At the DFT-r2SCAN level, Cr1 F12 Li6 in R-3, #148 shows a magnitude of CQ(Cr) of 2.86 MHz and a highest Cr NQR frequency of 1.43 MHz.
At the r2SCAN+rVV10 level, C6H4N2S2 in P2_1/c, #14 shows a magnitude of CQ(S) of 26.0 MHz and a highest S NQR frequency of 13.5 MHz.
According to DFT-r2SCAN, Al1 Ca1 Pd1 in P-62m, #189 has a magnitude of CQ(Al) of 4.69 MHz and a highest Al NQR frequency of 1.33 MHz.
According to DFT-r2SCAN, Au2 Hf1 Sc1 in P4/mmm, #123 has a magnitude of CQ(Hf) of 483 MHz and a highest Hf NQR frequency of 104 MHz.
According to DFT-r2SCAN, Ba2MgPt4In3 in P-4m2 has a magnitude of CQ(Mg) of 5.68 MHz and a highest Mg NQR frequency of 1.70 MHz.
According to DFT-r2SCAN, ordered MnGa0.5Al0.5 in Pmmm, #47 has a magnitude of CQ(Ga) of 13.2 MHz, a highest Ga NQR frequency of 7.63 MHz, an Al-site Vzz of -1.08 ×10²¹ V/m², an EFG asymmetry (Al) of 0.89, a magnitude of CQ(Al) of 3.82 MHz and a highest Al NQR frequency of 1.03 MHz.
At the DFT-r2SCAN level, H5 Ni1 Sr2 in I4mm, #107 shows a magnitude of CQ(Ni) of 23.8 MHz and a highest Ni NQR frequency of 11.9 MHz.
At the r2SCAN+rVV10 level, AlSbSe3 in Cmc21 shows a magnitude of CQ(Sb) of 41.4 MHz and a highest Sb NQR frequency of 11.3 MHz.
At the DFT-r2SCAN level, Co1 In4 Mg1 in I4/mcm, #140 shows a magnitude of CQ(Co) of 55.5 MHz, a highest Co NQR frequency of 11.9 MHz, an In-site Vzz of -10.2 ×10²¹ V/m², an EFG asymmetry (In) of 0.75, a magnitude of CQ(In) of 190 MHz and a highest In NQR frequency of 30.2 MHz.
According to DFT-r2SCAN, BaNi3S3 in P63/m has a magnitude of CQ(Ni) of 18.6 MHz, a highest Ni NQR frequency of 9.55 MHz, a S-site Vzz of -6.69 ×10²¹ V/m², an EFG asymmetry (S) of 0.16, a magnitude of CQ(S) of 11.2 MHz and a highest S NQR frequency of 5.64 MHz.
According to DFT-r2SCAN, Al1 Sb1 Ti6 in Amm2, #38 has a magnitude of CQ(Sb) of 43.6 MHz and a highest Sb NQR frequency of 12.1 MHz.
At the DFT-r2SCAN level, Hf1 Ni4 Ta1 in Imma, #74 shows a magnitude of CQ(Ta) of 322 MHz and a highest Ta NQR frequency of 67.2 MHz.
At the DFT-r2SCAN level, Li1 Na1 Se1 in Pnma, #62 shows a magnitude of CQ(Li) of 0.014 MHz, a highest Li NQR frequency of 0.007 MHz, a Se-site Vzz of 1.44 ×10²¹ V/m² and an EFG asymmetry (Se) of 0.46.
According to DFT-r2SCAN, Hf3 N8 Ti1 Zr3 in R-3m, #166 has a magnitude of CQ(Zr) of 8.63 MHz, a highest Zr NQR frequency of 2.45 MHz, a Ti-site Vzz of 0.36 ×10²¹ V/m², an EFG asymmetry (Ti) of 0.00, a magnitude of CQ(Ti) of 2.16 MHz and a highest Ti NQR frequency of 0.463 MHz.
At the r2SCAN+rVV10 level, Ac1 Ba1 Br6 Cs1 in P-31c, #163 shows a magnitude of CQ(Ba) of 17.7 MHz, a highest Ba NQR frequency of 8.85 MHz, an Ac-site Vzz of 3.82 ×10²¹ V/m², an EFG asymmetry (Ac) of 0.00, a Br-site Vzz of -4.46 ×10²¹ V/m² and an EFG asymmetry (Br) of 0.84.
At the r2SCAN+rVV10 level, Cs1 I6 La1 Tl2 in R3, #146 shows a magnitude of CQ(La) of 10.3 MHz and a highest La NQR frequency of 2.20 MHz.